Computed values

Formula  Symmetry  System  Method  Result
AlN  -  Ge replacing Al neighboring C replacing N (GeAl–CN), charge 0, Cs symmetry, atom: the defect's C, with 1 Ge and 3 Al as neighbours  r²SCAN  Einstein wavenumber ν̃_E in the stiffest direction with the remaining atoms held fixed 821 cm^-1; Einstein wavenumber along the intermediate principal axis (all other atoms fixed) 743 cm^-1; lowest principal Einstein frequency of the atom with the rest of the lattice held fixed 714 cm^-1
ordered Hf0.5Zr0.5O2  Pc, monoclinic  F replacing O (FO), polar orthorhombic phase, Hf and Zr in alternate (001) planes, charge -1, at a 3-fold site of O, C1 symmetry, atom: the defect's F, with 2 Zr, 1 Hf and 4 O as neighbours  r²SCAN  Einstein wavenumber ν̃_E in the stiffest direction with the remaining atoms held fixed 441 cm^-1; Einstein wavenumber along the intermediate principal axis (all other atoms fixed) 339 cm^-1; lowest principal Einstein frequency of the atom with the rest of the lattice held fixed 217 cm^-1
cubic Y2O3  -  native O interstitial neighboring Ge replacing Y (O_i–Ge_Y), charge +2, C1 symmetry, atom: the defect's O, with 1 O, 1 Ge and 2 Y as neighbours  r²SCAN  Einstein wavenumber ν̃_E in the stiffest direction with the remaining atoms held fixed 656 cm^-1; Einstein wavenumber along the intermediate principal axis (all other atoms fixed) 469 cm^-1; lowest principal Einstein frequency of the atom with the rest of the lattice held fixed 242 cm^-1
β-SiC  -  P replacing Si neighboring a C-on-Si antisite defect (PSi–CSi), 3C polytype, charge +1, Cs symmetry, atom: the defect's P, with 4 C as neighbours  r²SCAN  Einstein wavenumber ν̃_E in the stiffest direction with the remaining atoms held fixed 521 cm^-1; Einstein wavenumber along the intermediate principal axis (all other atoms fixed) 512 cm^-1; lowest principal Einstein frequency of the atom with the rest of the lattice held fixed 481 cm^-1
diamond-cubic Ge  Fd-3m  In on Ge's site next to P on Ge's site, at the measured lattice, charge 0, C3v symmetry, atom: the defect's P, with 3 Ge and 1 In as neighbours  r²SCAN  Einstein wavenumber ν̃_E in the stiffest direction with the remaining atoms held fixed 315 cm^-1; Einstein wavenumber along the intermediate principal axis (all other atoms fixed) 315 cm^-1; lowest principal Einstein frequency of the atom with the rest of the lattice held fixed 313 cm^-1
GaN  -  Sn replacing Ga neighboring F replacing N (SnGa–FN), charge +1, C1 but nearly Cs symmetry, atom: the defect's F, with 3 Ga as neighbours  RPBE at r²SCAN's lattice  Einstein wavenumber ν̃_E in the stiffest direction with the remaining atoms held fixed 339 cm^-1